bare NiAl(110), O atom (bonded to C; O-C 1.14 Å; one of 2 alike) of intact adsorbed Ni(CO)4, coverage 1.08 per nm² by r2SCAN on r2SCAN+rVV10 geometries (remark: partly dissociated, with a bond stretched by over 18%; at best metastable, as a reacted form is lower) → Bader effective charge of oxygen in the ground state -1.12 e, O Bader charge (core-hole state, incl. hole charge) -0.72 e, Bader electron gain ΔN of the adsorbate in response to core ionization (overestimates the transferred charge) 0.89
low-cristobalite SiO<sub>2</sub> (101) facet terminated by single silanols at 4.9/nm², surface O atom (bonded to Si, and to Zr of the adsorbate; 0.2 Å below the adsorbate-free surface's top heavy atom) beside the adsorbed product of the step O-Zr(C5H5)(NMe2)2* + O3 → O-Zr(C5H5)(NMe2)(NMeCH2-OOOH)* (earlier: ZrCp(NMe2)3 binds at O-H and loses NMe2 as HNMe2), coverage 0.61 per nm² by r2SCAN on r2SCAN+rVV10 geometries (remark: the product may have lower forms) → Bader effective charge of oxygen in the ground state -1.48 e, O Bader charge (core-hole state, incl. hole charge) -0.85 e
Ru(0001) with a quarter monolayer of atomic oxygen adsorbed at hcp hollows in a (2×2) arrangement, O atom (bonded to C and Al, and to Ru of the surface) of intact adsorbed AlMe2(OiPr), coverage 0.99 per nm² by r2SCAN on r2SCAN+rVV10 geometries → Bader effective charge of oxygen in the ground state -1.27 e, O Bader charge (core-hole state, incl. hole charge) -0.79 e, Bader electron gain ΔN of the adsorbate in response to core ionization (overestimates the transferred charge) 0.37
fluorinated m-HfO<sub>2</sub>(-111) at a coverage of 18.3 F atoms nm⁻², surface O atom (bonded to 3 Hf; 4.6 Å below the adsorbate-free surface's top heavy atom; one of 3 alike) beside reacted F2 (split into 2 × F (on Hf)), coverage 0.76 per nm² by r2SCAN on r2SCAN+rVV10 geometries (remark: the surface is metastable, as it has a lower form; other products may be lower) → Bader effective charge of oxygen in the ground state -1.27 e, O Bader charge (core-hole state, incl. hole charge) -0.77 e, spread of the O 1s initial-state shifts across like atoms (highest minus lowest) 0.30 eV
wurtzite ZnO, missing O atom neighboring a Cu-on-Zn substitution, charge +1, atom: O with 4 Zn at 1.90 to 2.01 Å, 3.2 Å from the defect by r2SCAN meta-GGA → ground-state partial charge on oxygen from Bader analysis -1.26 e, defect-induced change in the Bader charge on oxygen 0.01 e
bixbyite In2O3 (Ia-3), Si on In's site next to interstitial O, charge +1, on the In site with 6 O at 2.13 to 2.23 Å, atom: O with 1 O at 1.48 Å and 1 Si at 1.73 Å, part of the defect by r2SCAN meta-GGA → ground-state partial charge on oxygen from Bader analysis -0.83 e, defect-induced change in the Bader charge on oxygen 0.46 e
hydroxylated α-Al<sub>2</sub>O<sub>3</sub>(0001) (15.3 bridging OH/nm²), surface O atom (bonded to H and 2 Al, and to Hf of the adsorbate; donating 2 H bonds to O; 0.2 Å above the adsorbate-free surface's top heavy atom) beside intact adsorbed Hf(OEt)4, coverage 0.73 per nm² by r2SCAN on r2SCAN+rVV10 geometries → Bader effective charge of oxygen in the ground state -1.49 e, O Bader charge (core-hole state, incl. hole charge) -0.94 e
bare RuAl(110) surface, O atom (in C6H15O3Si; bonded to C and Si, and to Ru of the surface) of reacted Si(OEt)4 (split into C6H15O3Si (on Al and Ru) and C2H5O (on Al and Ru)), coverage 1.00 per nm² by r2SCAN on r2SCAN+rVV10 geometries (remark: other products may be lower) → Bader effective charge of oxygen in the ground state -1.35 e, O Bader charge (core-hole state, incl. hole charge) -0.82 e, Bader electron gain ΔN of the adsorbate in response to core ionization (overestimates the transferred charge) 0.61
bare amorphous InGaZnO<sub>4</sub> substrate, O atom (bonded to Ru, and to Zn of the surface) of intact adsorbed RuO4, coverage 0.86 per nm² by r2SCAN on r2SCAN+rVV10 geometries (remark: one small patch, and a learned potential made the glass) → Bader effective charge of oxygen in the ground state -0.69 e
rutile SnO2 (P42/mnm), Ta on Sn's site next to a vacancy of Sn, charge -3, atom: O with 1 Ta at 1.83 Å and 1 Sn at 1.99 Å, 1.8 Å from the defect by r2SCAN meta-GGA → ground-state partial charge on oxygen from Bader analysis -1.14 e, defect-induced change in the Bader charge on oxygen 0.15 e
bare NiSi(010), in the setting Pnma, whose b is the shortest axis, O atom (bonded to H and C, and to Ni of the surface) of intact adsorbed EtCOOH, coverage 0.89 per nm² by r2SCAN on r2SCAN+rVV10 geometries (remark: the thin slab distorts; the surface is metastable, as it has a lower form; at best metastable, as a reacted form is lower; a bond of the surface opens) → Bader effective charge of oxygen in the ground state -1.17 e, O Bader charge (core-hole state, incl. hole charge) -1.07 e, Bader electron gain ΔN of the adsorbate in response to core ionization (overestimates the transferred charge) 0.52
bare TiN(100) surface, O atom (bonded to C, and to Ti of the surface; O-C 1.17 Å, O-surface Ti 2.45 Å; one of 3 alike) of intact adsorbed W(CO)6, coverage 0.86 per nm² by r2SCAN on r2SCAN+rVV10 geometries → Bader effective charge of oxygen in the ground state -1.23 e, O Bader charge (core-hole state, incl. hole charge) -0.79 e, Bader electron gain ΔN of the adsorbate in response to core ionization (overestimates the transferred charge) 0.82, spread of the O 1s initial-state shifts across like atoms (highest minus lowest) 0.13 eV
amorphous Al2O3 between Mo(110) electrodes with 6.2 more O per nm², O atom (bonded to 3 Al at 1.76 to 1.87 Å; 2.7 Å from the defect's centre; 3.7 Å into the amorphous Al2O3 from the electrode's outer plane) at an O vacancy (1.2 Å outside the electrode's outer plane) in a stack by r2SCAN meta-GGA (remark: one small model of the interface; the stack has a lower, rebuilt form) → Bader atomic charge Q<sub>B</sub>(O) in the electronic ground state -1.73 e, occupancy gain of the atom carrying the core hole (states within about ±1 eV of E<sub>F</sub>) 0.00
bare Ge(100) p(2×2) surface with tilted dimers, O atom (bonded to Mo) of intact adsorbed MoO2Cl2, coverage 0.78 per nm² by r2SCAN on r2SCAN+rVV10 geometries → Bader effective charge of oxygen in the ground state -0.75 e
Si(100)-(2×1), with one H on each dimer atom, O atom (in O2S; bonded to S) of reacted SO2 (inserted into a surface Si-Si bond), coverage 0.85 per nm² by r2SCAN on r2SCAN+rVV10 geometries (remark: other products may be lower) → Bader effective charge of oxygen in the ground state -1.24 e, O Bader charge (core-hole state, incl. hole charge) -0.72 e, Bader electron gain ΔN of the adsorbate in response to core ionization (overestimates the transferred charge) 0.43
bare Rh(111), O atom (bonded to N) of intact adsorbed N2O, coverage 1.01 per nm² by r2SCAN on r2SCAN+rVV10 geometries (remark: at best metastable, as a reacted form is lower) → Bader effective charge of oxygen in the ground state -0.42 e, O Bader charge (core-hole state, incl. hole charge) -0.43 e, Bader electron gain ΔN of the adsorbate in response to core ionization (overestimates the transferred charge) 0.91